Computed values

r2SCAN meta-GGA run on tetragonal Zr3Ge in No. 82 finished: 4d-projected electron count per Zr site in the occupied bands = 3.1, occupied Zr 4d band centre relative to E_F = -1.35 eV, 4s-projected electron count per Ge site in the occupied bands = 1.3, occupied Ge 4s band centre relative to E_F = -8.83 eV, 4p-projected electron count per Ge site in the occupied bands = 3.1, occupied Ge 4p band centre relative to E_F = -2.71 eV
HSE06 hybrid DFT run on tetragonal SrVO3 in No. 127 finished: magnitude of the largest V magnetic moment within atomic spheres = 0.75 Bohr magnetons
r2SCAN+rVV10 run on BiIn2Te4 in I4/m finished: m_e* (∥ ab) = 0.54 m_e, electron effective mass along the c axis = 0.86 m_e
r2SCAN+rVV10 shifted to the HSE06 gap run on triclinic AgHg2NpO6 in No. 2 finished: theoretical onset energy in excess of the band gap E_g = 0.14 eV, lowest photon energy with direct absorption coefficient α_dir ≥ 10 μm⁻¹ = 2.86 eV, α_dir(589 nm) = 1.0 per μm, ideal solar cell efficiency η (thickness L = 0.5 μm, direct absorption) = 19.9 %
r2SCAN meta-GGA run on orthorhombic Zr2As2SeS in No. 44 finished: imaginary part of the interband dielectric function at 3 eV = 14, imaginary part of the interband dielectric function at 5 eV = 10
r2SCAN meta-GGA run on tetragonal Ba2MgAg4Al3 in No. 115 finished: unsigned quadrupole coupling constant (QCC) of Mg = 8.03 MHz, highest nuclear quadrupole resonance frequency of magnesium = 2.41 MHz
r2SCAN meta-GGA run on orthorhombic ordered Sr0.5Ca0.5Au in No. 38 finished: Drude plasma frequency = 4.34 eV, rms electron group velocity at E_F = 5.42 ×10⁵ m/s, ρ_0λ product = 16.4 ×10⁻¹⁶ Ω m², ω_p,min = 3.88 eV, plasma frequency along the direction where it is highest = 5.13 eV, figure of merit ρλ along the optimal transport axis = 13.0 ×10⁻¹⁶ Ω m²
r2SCAN+rVV10 run on triclinic C14H32B2CoO18 in No. 2 finished: E(VB) − E(VB−1) in the spin channel of the valence-band maximum = 0.12 eV, ΔE to VB top of opposite spin = 0.93 eV
HSE06 hybrid DFT run on orthorhombic Rb7H5S in No. 63 finished: theoretical band-gap energy = 3.4 eV
r2SCAN meta-GGA run on L12 Cu3Au in No. 221 finished: electric field gradient (EFG) V_zz at copper nuclei = 1.79 ×10²¹ V/m², Cu quadrupolar asymmetry parameter η_Q = 0.00, unsigned quadrupole coupling constant (QCC) of Cu = 9.50 MHz, highest nuclear quadrupole resonance frequency of copper = 4.75 MHz, electric field gradient (EFG) V_zz at gold nuclei = 0.00 ×10²¹ V/m²
r2SCAN meta-GGA run on tetragonal BaPdPtAl2 in No. 129 finished: elastic shear modulus = 18.1 GPa, Young's modulus (Y) = 50.7 GPa, Poisson's ratio ν = 0.40, volumetric mass density = 7.75 g/cc, bulk modulus B = 83.4 GPa, universal anisotropy index A^U = 2.1
r2SCAN meta-GGA run on tetragonal Nb21S8 in No. 87 finished: mean net atomic charge of Nb from Bader analysis = 0.55 e, mean net atomic charge of S from Bader analysis = -1.44 e
r2SCAN meta-GGA run on tetragonal Ca2Ag6P5 in No. 139 finished: mean Bader basin volume V_Bader of Ca = 14.1 Å3, mean Bader basin volume V_Bader of Ag = 18.8 Å3, mean Bader basin volume V_Bader of P = 21.1 Å3
r2SCAN meta-GGA run on triclinic Eu3BiO7 in No. 2 finished: 5d-projected electron count per Eu site in the occupied bands = 1.1, centroid of the occupied Eu 5d PDOS (E_VBM = 0) = -3.07 eV, 4f-projected electron count per Eu site in the occupied bands = 6.2, centroid of the occupied Eu 4f PDOS (E_VBM = 0) = -1.15 eV, 6s-projected electron count per Bi site in the occupied bands = 1.0, centroid of the occupied Bi 6s PDOS (E_VBM = 0) = -9.51 eV
r2SCAN meta-GGA run on orthorhombic CaLa6In5 in No. 71 finished: reflectance at 450 nm = 54 %, reflectance at 550 nm = 57 %, reflectance at 633 nm = 58 %, reflectance at 650 nm = 58 %
r2SCAN+rVV10 run on tetragonal LaScSb in No. 129 finished: slope of ln(magnetic moment) vs. ln(volume) = 0.38, bulk modulus B = 65.2 GPa